* gamma-GeTe: r2SCAN+rVV10 with independent particles and HSE06's gap spread of the onset of absorption between polarisations 0.09 eV, electronic permittivity by independent particles 47.24, limiting solar efficiency of a film 500 nm thick 17.4 %, absorption coefficient at 589 nm 157.00 per μm [lab value: GeTe (R3m): electronic permittivity 35 (2e+20 carriers per cm³, p-type)]